Calculated properties

Within hybrid DFT (HSE06), cubic NaMoAl2F6 in Fm-3m, #225 (constrained to the NaMoTl2F6 lattice) is found to have a maximum site-projected spin moment of 1.988 μ_B.